First-principles data

According to DFT (r2SCAN), an O atom (bonded to 3 In; 3.41 Å from the defect) at interstitial H (charge -1; as H on metal; nearest metals In at 1.8 Å, In at 1.9 Å, Ga at 3.1 Å, Ga at 3.2 Å and Zn at 3.4 Å) in InGaZnO$_4$ in the amorphous state (remark: such values missed their lab check; a learned potential made the glass; usually not the lowest form at this charge; includes a lasting rearrangement of the glass) has a ¹⁷O quadrupolar coupling constant C_Q of 6.23 MHz and an electric field gradient asymmetry parameter of 0.41.